First-principles data

| Crystal | Space group | System | Functional | Lowest optical phonon frequency at Γ (imaginary shown as negative) [cm^-1] |
|---|---|---|---|---|
| YAsO₂F₂ | P4̄m2 | - | SevenNet-0 (machine-learned potential) | -339.9 |
| CsRbK₂Cd₄As₄ | C2/m | [001] axis strained by +2.4%, remaining dimensions unchanged | DFT-PBEsol | 35.46 |
| BaCaSnBi | Pmmm | - | PET-OMAD-S (machine-learned potential) | 51.75 |
| Na₂RbRhCl₆ | R3 | - | PET-OMat-S+D3(BJ) (machine-learned potential) | 68.29 |